crystal & symmetry & case & theory & remark & result \\
\hline
orthorhombic dinickel silicide & - & point defect Pt_Ni (site 1 of 2), 1 in 16 & r2SCAN & - & a-axis length 5.046 Å; b-axis length 3.719 Å; unit cell dimension c 7.014 Å; avg. dopant–NN distance (13 neighbors) 2.605 Å; relative variation of the volume per atom 2.809 % \\
trigonal Nb2CSTe & P3m1, #156 & point defect Sb_Te, 1 in 7 & HSE06+D3(BJ) & - & theoretical energy gap between occupied and unoccupied states 0.000 eV \\
triclinic Sb12P2Se14Te7 & P1, #1 & close pair & rVV10 & - & pair association energy (negative favors association) 0.042 eV \\
rhombohedral HfTa2Nb2(10-10) slab & R-3m, #166 & 10.9 Å film & r2SCAN & - & average nearest-neighbour interatomic distance 2.702 Å; geometric slab thickness excluding atomic radii 9.479 Å; smallest interatomic separation 2.330 Å \\
monoclinic Sc3Hf2N4(001) slab & C2/m, #12 & 6.7 Å film & PBEsol & - & vacuum work function 3.73 eV \\
TiB & Pnma & (110) surface, 5.4 Å film & MACE-MPA-0 (machine-learned potential) & - & surface energy per unit area 3.18 J/m^2 \\
monoclinic CaCdI4 & C2/m, #12 & point defect Br_I (next to 1 Ca and 2 Cd), 1 in 24 & N12-SX & - & theoretical maximum gap around the Fermi energy 3.297 eV; theoretical energy gap between occupied and unoccupied states 3.297 eV \\
orthorhombic Lu3TaO7 & C222_1, #20 & point defect Pb_Lu (7-fold site), 1 in 12 & vdW-DF-cx & - & theoretical maximum gap around the Fermi energy 2.138 eV; theoretical energy gap between occupied and unoccupied states 0.133 eV \\
tetragonal Cu2ZrF8(101) slab & I422, #97 & 9.4 Å film & HSE06 & - & surface energy per unit area 0.42 J/m^2 \\
FeSi-type PdAl & - & point defect W_Pd, 1 in 16 & r2SCAN & - & near-Fermi-level density of states (DOS, window half-width ≈ 0.4 eV) 0.324 states/eV per atom \\
tetragonal NiAu4 & I4/m, #87 & - & EAM (force field) & - & mean atomic volume 15.9 Å³/atom \\
orthorhombic Fe6Co5NiPt2 & Amm2, #38 & - & r2SCAN & - & near-Fermi-level density of states (DOS, window half-width ≈ 0.4 eV) 0.659 states/eV per atom; DOS spin polarization near EF -60.54 %; maximum local spin moment 3.131 Bohr magnetons; Fe3Co3Pt–Fe3Ni3Pt mixing energy (I4mm endmembers as reference) 15.15 meV per atom \\
trigonal TaCrN(10-10) slab & P31m, #157 & 13.1 Å film & HISS & - & total magnetic moment per atom 0.82 μB/atom \\
PdAgF4 & C2/m & (100) surface, 10.7 Å film & r2SCAN & doubtful: it includes the strain energy of another functional's geometry & surface energy per unit area 0.20 J/m^2 \\
trigonal ordered Hf1.5Zr0.5CSn & P3m1, #156 & point defect Zr_Hf⁰ (site 2 of 3), 32-atom cell, from the pure elements & r2SCAN & - & formation energy E_f -0.11 eV \\
PtPb2 & I4/mcm & - & HISS+SOC & - & theoretical band gap Eg 0.00 eV \\